Simulation summary

## rhombohedral NiGe(BO3)2 (R-3)
r2SCAN+DMFT at 600 K with no U on the anions results
threshold energy hν for an absorption coefficient of 5 per μm (insulator, DMFT): 5.1 eV
DMFT solar absorptance of a 200 nm film: 0.0 %
DMFT-calculated linear absorption coefficient for 633 nm light: 0.0 per μm
reflectance at a wavelength of 633 nm from dynamical mean-field theory: 10 %
paramagnetic-phase gap from DMFT optics: 4.4 eV

## sarcopside Fe3(PO4)2
PBEsol+DMFT at 600 K with no U on the anions results
threshold energy hν for an absorption coefficient of 5 per μm (insulator, DMFT): 5.4 eV
DMFT-calculated linear absorption coefficient for 633 nm light: 0.0 per μm
reflectance at a wavelength of 633 nm from dynamical mean-field theory: 8 %
paramagnetic-phase gap from DMFT optics: 2.8 eV
fraction of incident solar energy absorbed by the 200 nm insulating layer in DMFT: 0.00 %

## Y2FeSbO7 (Imma)
PBEsol+DMFT at 600 K with no U on the anions results
threshold energy hν for an absorption coefficient of 5 per μm (insulator, DMFT): 3.7 eV
DMFT-calculated linear absorption coefficient for 633 nm light: 0.5 per μm
reflectance at a wavelength of 633 nm from dynamical mean-field theory: 14 %
paramagnetic-phase gap from DMFT optics: 1.4 eV
fraction of incident solar energy absorbed by the 200 nm insulating layer in DMFT: 13 %

## monoclinic MnSiO3 (C2/c)
PBEsol+DMFT at 600 K with no U on the anions results
threshold energy hν for an absorption coefficient of 5 per μm (insulator, DMFT): 5.2 eV
DMFT-calculated linear absorption coefficient for 633 nm light: 0.0 per μm
reflectance at a wavelength of 633 nm from dynamical mean-field theory: 8 %
paramagnetic-phase gap from DMFT optics: 2.9 eV
DMFT solar absorptance of a 200 nm film: 0.3 %

## rhombohedral CoSn(BO3)2 (R-3)
PBEsol+DMFT at 600 K with no U on the anions results
threshold energy hν for an absorption coefficient of 5 per μm (insulator, DMFT): 4.0 eV
DMFT-calculated linear absorption coefficient for 633 nm light: 0.0 per μm
reflectance at a wavelength of 633 nm from dynamical mean-field theory: 11 %
paramagnetic-phase gap from DMFT optics: 2.8 eV
fraction of incident solar energy absorbed by the 200 nm insulating layer in DMFT: 1 %

## spinel Fe2GeO4
PBEsol+DMFT at 600 K with no U on the anions results
threshold energy hν for an absorption coefficient of 5 per μm (insulator, DMFT): 3.0 eV
DMFT-calculated linear absorption coefficient for 633 nm light: 0.8 per μm
reflectance at a wavelength of 633 nm from dynamical mean-field theory: 14 %
paramagnetic-phase gap from DMFT optics: 0.7 eV
fraction of incident solar energy absorbed by the 200 nm insulating layer in DMFT: 20 %
measured: optical gap 2.3 eV (spinel, single crystal, approximate, optical absorption edge)

## FeSbO4 (Cmmm)
PBEsol+DMFT at 600 K with no U on the anions results
threshold energy hν for an absorption coefficient of 5 per μm (insulator, DMFT): 2.7 eV
DMFT-calculated linear absorption coefficient for 633 nm light: 1.7 per μm
reflectance at a wavelength of 633 nm from dynamical mean-field theory: 15 %
paramagnetic-phase gap from DMFT optics: 0.8 eV
fraction of incident solar energy absorbed by the 200 nm insulating layer in DMFT: 27 %

## orthorhombic MgCoPt6O12 (Pmmm)
PBEsol+DMFT at 600 K with no U on the anions results
threshold energy hν for an absorption coefficient of 5 per μm (insulator, DMFT): 0.8 eV
DMFT-calculated linear absorption coefficient for 633 nm light: 19.7 per μm
reflectance at a wavelength of 633 nm from dynamical mean-field theory: 36 %
paramagnetic-phase gap from DMFT optics: 0.5 eV
fraction of incident solar energy absorbed by the 200 nm insulating layer in DMFT: 83 %